Calculated properties

- Co(CO)4 adsorbed on Al/Co-terminated CoAl(110) precovered with 17.6 Co per nm², 0.91 nm² cell: rev-vdW-DF2 (remark: an adsorbed state may be short-lived; it may split as it lands) shortest bond from adsorbate Co to surface Co 2.38 Å, smallest bond length between C of the adsorbate and Co of the surface 1.86 Å, smallest bond length between O of the adsorbate and Co of the surface 2.07 Å, longest Co-C bond length in the adsorbate 1.93 Å, longest C-O bond length in the adsorbate 1.24 Å